DFT results

According to r2SCAN meta-GGA, Li2MoBr6 (R-3) has a D(E) averaged from about 0.2 eV below to about 0.2 eV above EF of 0.492 states/eV per atom, an electron spin polarization in an energy window around EF of 100 % and a maximum spin magnetic moment on a single atom of 1.734 μB.

At the r2SCAN meta-GGA level, ZnPdSc (Cmcm, no. 63) shows a room-temperature resistivity of 18 micro-ohm cm.

According to r2SCAN meta-GGA, B₂CO (I4̄2d, no. 122) (at p = 5 GPa) (remark: without LO-TO splitting) has a highest optical phonon frequency at Γ of 1245 cm-1.

At the HSE06 hybrid DFT level, BaPtAl3 (I4mm) shows a D(E) averaged from about 0.2 eV below to about 0.2 eV above EF of 0.436 states/eV per atom.

According to PET-OMat-S (machine-learned potential), Mg₄K₂Cs₂SbAs₃ (I4mm, no. 107) has a lowest zone-center optical phonon frequency (negative if imaginary) of 48.49 cm-1.

According to r2SCAN+D3(BJ)-ATM, BiMgKCl₆ (P312, no. 149) has a static relative permittivity of 8.

At the HSE03 level, ordered Zr₀.₅Ti₀.₅Zn₂ (Pmmm, no. 47) shows a theoretical E_gap of 0.0 eV.

According to PBEsol+D3, LaLiS₂ (R3̄m, no. 166) has a hole effective mass mh* harmonically averaged over directions of 0.967 m_0.